## PdGaF6 (C2/m)
rev-vdW-DF2 results
remark: doubtful: the average over energy may be far from the value at the Fermi level itself, and can even change the other way
density of states within about 0.2 eV of the Fermi energy: 0.668 states/eV per atom

## C1 O1 V2 (P6_3/mmc), +3.6% shear, axes [0001] and [1-100]
MS-B86bl results
density of states within about 0.2 eV of the Fermi energy: 0.549 states/eV per atom